formula; symmetry; case; functional; result
YCuZnGa2; I4mm; -; DFT-r2SCAN; density of states within about 0.2 eV of the Fermi level 0.354 states/eV per atom
cubic perovskite CaVO3; -; in the unit cell of SrVO3; r2SCAN+rVV10; "density of states within about 0.2 eV of the Fermi level 0.296 states/eV per atom; spin polarisation near the Fermi level 92.79 %; largest spin moment on one atom 0.876 μB"
W4IrPt3; Fmm2; -; DFT-r2SCAN; density of states within about 0.2 eV of the Fermi level 0.498 states/eV per atom
AuSbSn; R-3m; -; DFT-PBEsol; density of states within about 0.2 eV of the Fermi level 0.393 states/eV per atom